Formula, Space group, System, Theory, Remark, Result
zincblende SiGe, F-43m, "antimony–tin defect pair (Sb_Si–Sn_Ge), ordered alloy, charge state +1", r2SCAN, such values missed their lab check; one k-point can split like atoms by about 0.3 eV, "Si 2p core-electron binding energy shift ΔCEBE referenced to defect-free bulk (initial-state model, mean of 3 atoms at a distance of 3.2 Å from the defect centre) 0.14 eV; Ge 2p core-electron binding energy shift ΔCEBE referenced to defect-free bulk (initial-state model, mean of 3 atoms at a distance of 3.3 Å from the defect centre) 0.55 eV; Ge 2p EB(defective) − EB(pristine) in the initial-state picture for an atom 4.1 Å from the defect centre 0.24 eV; Si 2p core-electron binding energy shift ΔCEBE referenced to defect-free bulk (initial-state model, mean of 5 atoms at a distance of 4.2 Å from the defect centre) 0.30 eV; Ge 2p core-electron binding energy shift ΔCEBE referenced to defect-free bulk (initial-state model, mean of 3 atoms at a distance of 5.0 Å from the defect centre) 0.18 eV; Si 2p core-electron binding energy shift ΔCEBE referenced to defect-free bulk (initial-state model, mean of 3 atoms at a distance of 5.1 Å from the defect centre) 0.26 eV"
4H-SiC, P63mc, "Ti on Si's site next to interstitial N, 4H polytype, charge -1, on the Si site with 4 C at 1.88 to 1.89 Å and the C site with 4 Si at 1.88 to 1.90 Å", r2SCAN, such values missed their lab check, "Si 2p core-electron binding energy shift ΔCEBE referenced to defect-free bulk (initial-state model, mean of 2 atoms at a distance of 2.9 Å from the defect centre) -0.41 eV; C 1s core-electron binding energy shift ΔCEBE referenced to defect-free bulk (initial-state model, mean of 2 atoms at a distance of 3.6 Å from the defect centre) -0.36 eV; Si 2p core-electron binding energy shift ΔCEBE referenced to defect-free bulk (initial-state model, mean of 2 atoms at a distance of 3.7 Å from the defect centre) -0.44 eV"
hafnon (hafnium silicate), -, "titanium–vacancy defect pair (Ti_Hf–v_O), charge state 0", r2SCAN, such values missed their lab check; the frozen core may make Si's shifts 10 to 20% too large, Si 2p EB(defective) − EB(pristine) in the initial-state picture for an atom 1.9 Å from the defect centre -0.29 eV; Si 2p EB(defective) − EB(pristine) in the initial-state picture for an atom 3.5 Å from the defect centre 0.22 eV; Si 2p EB(defective) − EB(pristine) in the initial-state picture for an atom 4.0 Å from the defect centre -0.07 eV
zircon (ZrSiO4), -, "phosphorus incorporated on the silicon sublattice, charge state -1", r2SCAN, such values missed their lab check; the frozen core may make Si's shifts 10 to 20% too large, Si 2p EB(defective) − EB(pristine) in the initial-state picture for an atom 2.9 Å from the defect centre -0.21 eV
c-silicon, -, "gallium–nickel defect pair (Ga_Si–Ni_i), charge state -1", r2SCAN, such values missed their lab check; one k-point can split like atoms by about 0.3 eV; the frozen core may make Si's shifts 10 to 20% too large, "Si 2p core-electron binding energy shift ΔCEBE referenced to defect-free bulk (initial-state model, mean of 3 atoms at a distance of 2.4 Å from the defect centre) -0.66 eV; Si 2p core-electron binding energy shift ΔCEBE referenced to defect-free bulk (initial-state model, mean of 3 atoms at a distance of 2.8 Å from the defect centre) -0.28 eV; Si 2p core-electron binding energy shift ΔCEBE referenced to defect-free bulk (initial-state model, mean of 3 atoms at a distance of 3.2 Å from the defect centre) -0.20 eV; Si 2p EB(defective) − EB(pristine) in the initial-state picture for an atom 3.9 Å from the defect centre -0.61 eV; Si 2p core-electron binding energy shift ΔCEBE referenced to defect-free bulk (initial-state model, mean of 6 atoms at a distance of 4.2 Å from the defect centre) -0.33 eV"